Simulation summary

HSE06 hybrid DFT gives near-interface oxygen vacancy in a-Hf0.5Zr0.5O2/a-SiO2 (5.6 Å deep in the a-Hf0.5Zr0.5O2 layer measured from interface 1, bonded to 3 Zr) (remark: one site in one model; shallow levels aren't counted; a lower structure may be missing) a stable charge with the Fermi level at the VBM of amorphous Hf0.5Zr0.5O2 of 2 e and a stable charge with the Fermi level at the CBM of amorphous Hf0.5Zr0.5O2 of -2 e.